Computed values

crystal  symmetry  system  method  remark  result
third transition state in the aqueous cleavage of the Si-N bond of Si(NHSiH3)(NH2)2-NHSiH3 (a cluster model of silicon nitride) by F⁻  -  3 further explicit waters, etchant at 1 mol/L, associative path; at this point: Si-N breaks  ωB97M-V/SMD//B3LYP-D4  -  Si-N WBO (bond to leaving group) 0.17; IAO partial charge of the central Si 1.80 e; charge of the departing N atom in the intrinsic atomic orbital basis -1.00 e
low-density a-InGaZnO4 (ρ = 5.53 g/cm³)  -  11 O atoms (those within 4 Å of the defect) at interstitial H (charge -1; as H on metal; nearest metals Ga at 1.6 Å, In at 2.5 Å, In at 2.5 Å, Zn at 2.6 Å and Ga at 2.6 Å)  r2SCAN meta-GGA  not checked against measurements; a learned potential made the glass; usually not the lowest form at this charge; without the cell's charged background, about 0.2 eV higher per unit of positive charge  mean O 1s ΔBE (initial state, same atoms, defective minus defect-free) -0.27 eV
pristine Cu(111)  -  O atom (bonded to H and C) of intact adsorbed tBuCOOH, coverage 1.14 per nm²  r2SCAN ΔSCF on r2SCAN+rVV10 geometries  its lab check passed, but had no case like this  O 1s XPS peak position on a Fermi-referenced binding-energy scale calibrated with one measured line 533.53 eV
AlOs  Pm-3m, no. 221  chlorine interstitial migration  r2SCAN+rVV10 + harmonic transition-state theory on rescaled r2SCAN geometries and vibrations  not checked against measurements; the small cell strains the saddle, raising its energy; the barrier differs much at the rougher settings that chose the path; most of the impurity would be trapped at vacancies, so a measured diffusivity would be lower  log10 of the diffusion coefficient in m²/s at 100 °C -20.9; log10 of the diffusion coefficient in m²/s at 400 °C -14.4; log10 of the diffusion coefficient in m²/s at 800 °C -11.4; Arrhenius activation energy Ea of diffusion at 400 °C 1.08 eV; base-10 logarithm of the Arrhenius prefactor for diffusion in m²/s at 400 °C -6.4
bare W(110)  -  reaction [C5H14NSi]* + HfCp(NMe2)3 → NMe2* + [C5H14NSi]Hf(C5H5)(NMe2)2* (HfCp(NMe2)3 = (cyclopentadienyl)tris(dimethylamido)hafnium) at a full inhibitor layer of (dimethylamino)trimethylsilane (bound by SiMe3(NMe2) → SiC5H14N* + ½ H2; 2.0 per nm²), 1.48 nm² cell, gas at 10 Pa  transition-state theory on r2SCAN+rVV10  not checked against measurements; from a constrained structure, not a true saddle; with estimated vibrations  log10(ν / s⁻¹) of the reaction out of the adsorbed state at 250 °C 8.2; log10 k_fwd (k_fwd in s⁻¹, adsorbed reactant) at 250 °C -21.0
zircon-type ZrSiO4  -  fluorine interstitial migration, path: the lowest for long-range travel along one line, charge -1  HSE06 hybrid DFT  a rival form or path lies close; not checked against measurements  lowest eigenvalue of the saddle-point elastic dipole tensor relative to the orientation-averaged ground state (positive for lattice expansion) -4.4 eV; middle principal value of the elastic dipole difference between the transition state and the orientational average of the ground state, positive for expansion 0.6 eV; largest eigenvalue of ΔPij = Pij(saddle) − ⟨Pij(ground state)⟩ averaged over orientations (positive for lattice expansion) 3.3 eV
gaseous CrBr2  -  name: chromium dibromide  ωB97X-D3(BJ)  -  zero-point energy 0.042 eV
reaction PdI2(g) + e⁻ → PdI⁺(g) + I(g) + 2e⁻  -  -  PBE0-D3(BJ)//ωB97X-D3(BJ)  not checked against measurements; includes a large, rough spin-orbit shift; a ground state's spin is unsure  thermodynamic threshold (T = 0 K) 10.29 eV